DFT results

Calculations on monoclinic ScInTe3 (space group No. 8) with SevenNet-l3i5+D3(BJ) (machine-learned potential) (remark: without LO-TO splitting) yield a highest optical phonon frequency at Γ of 230 cm-1. With PET-OMat-S (machine-learned potential), we obtain for NiSiAs (space group F-43m) (remark: without LO-TO splitting) a highest optical phonon frequency at Γ of 227 cm-1. With PBE+D3(BJ), we obtain for rhombohedral GaInSSe (space group No. 160) (remark: without LO-TO splitting) a highest optical phonon frequency at Γ of 293 cm-1. With PBE, we obtain for rhombohedral ordered AlP0.75As0.25 (space group No. 160) (remark: without LO-TO splitting) a highest optical phonon frequency at Γ of 447 cm-1. With MACE-MPA-0 (machine-learned potential), we obtain for orthorhombic Ni2PdPt (space group No. 47) (remark: without LO-TO splitting) a highest optical phonon frequency at Γ of 220 cm-1. With PET-MAD-S 1.6 (machine-learned potential), we obtain for tetragonal ordered Hf0.5Ti0.5C (space group No. 123) (remark: without LO-TO splitting) a highest optical phonon frequency at Γ of 640 cm-1. With PBEsol, we obtain for rhombohedral AlGaPSb (space group No. 160) (remark: without LO-TO splitting) a highest optical phonon frequency at Γ of 378 cm-1. Calculations on monoclinic Mo3Nb2 (space group No. 12) with PBEsol (remark: without LO-TO splitting) yield a highest optical phonon frequency at Γ of 252 cm-1.